diamond cubic elemental silicon, defect pair of an iron interstitial and a substitutional gallium atom, charge +1, spin 2, about Cs symmetry, nucleus: Si with 3 Si at 2.35 to 2.40 Å, 1 Ga at 2.49 Å and 1 Fe at 2.62 Å, 2.62 Å from the atom with the most spin, mean of 2 alike
functional: PBEsol on HSE06 geometries
remark: the isotropic part lacks core polarization
isotropic HFCC of ²⁹Si: -6.32 MHz
²⁹Si dipolar hyperfine coupling T (A∥ = a_iso + 2T): -2.74 MHz

4H-carborundum (P6_3mc), hydrogen interstitial, 4H polytype, charge 0, spin 1/2, about C3v symmetry, nucleus: Si with 4 C at 1.89 to 1.91 Å and 1 H at 1.94 Å, 1.94 Å from the atom with the most spin, mean of 3 alike
functional: PBEsol on HSE06 geometries
remark: this charge is never the stable one; the isotropic part lacks core polarization
isotropic HFCC of ²⁹Si: -39.6 MHz
²⁹Si dipolar hyperfine coupling T (A∥ = a_iso + 2T): 0.14 MHz

beta-Si3N4 (P63/m), C on Si's site next to interstitial O, charge -1, spin 1/2, about C1 symmetry, nucleus: Si with 4 N at 1.71 to 1.74 Å, 1.71 Å from the atom with the most spin
functional: DD-PBE0 on HSE06 geometries
remark: this charge is never the stable one; the isotropic part lacks core polarization
isotropic HFCC of ²⁹Si: 31.6 MHz
²⁹Si dipolar hyperfine coupling T (A∥ = a_iso + 2T): -1.27 MHz